reaction Rh(CH2CHCHCH2)Cp(g) + 47/6 O3(g) → Rh(s) + 9 CO2(g) + 11/2 H2O(g); ωB97M-V with measured sublimation enthalpies (remark: this method missed its lab check); reaction enthalpy at 298 K -67.20 eV
reaction Cu(hfac)(cod)(g) + 3 Al(CH3)3(g) → CuAl2(s) + Al(hfac)(CH3)2(g) + cod(g) + 7/8 CH3CCH(g) + 35/8 CH4(g), cod: 1,5-cyclooctadiene, hfac: hexafluoroacetylacetonate; ωB97M(2) with measured sublimation enthalpies and rev-vdW-DF2's formation energy of the solid (remark: the same calculation in ωB97M-V missed its lab check); reaction enthalpy at 298 K -2.29 eV
the reaction TiCl4(g) + 11/2 SiH4(g) → TiSi2(s) + 1/2 SiCl2(g) + 3 SiH3Cl(g) + 13/2 H2(g); CCSD(T) with measured sublimation enthalpies and rev-vdW-DF2's formation energy of the solid; reaction enthalpy at 298 K -0.32 eV
reaction Mo(CH2CHCH2)Cp(CO)2(g) + 23/3 O3(g) → Mo(s) + 10 CO2(g) + 5 H2O(g); ωB97M(2) with measured sublimation enthalpies (remark: the same calculation in ωB97M-V missed its lab check); reaction enthalpy at 298 K -64.88 eV
gas-to-solid reaction forming one W(s) from WBr5(g) and 5/4 CH3OH(g), with 5/4 CO(g) and 5 HBr(g) as by-products; CCSD(T) with measured sublimation enthalpies; reaction enthalpy at 298 K 1.38 eV
reaction Pt(CH3)3Cp(g) + CH3CH(CH3)OH(g) → Pt(s) + CH3C(CH3)O(g) + 4 C2H2(g) + 4 H2(g); CCSD(T) with measured sublimation enthalpies; reaction enthalpy at 298 K 7.79 eV
reaction Ir(CH2CHCH2)(CO)3(g) + 1/4 N2H4(g) → Ir(s) + 3/2 C2H2(g) + 3 CO(g) + 3/2 H2(g) + 1/4 N2(g); CCSD(T) with measured sublimation enthalpies; reaction enthalpy at 298 K 3.89 eV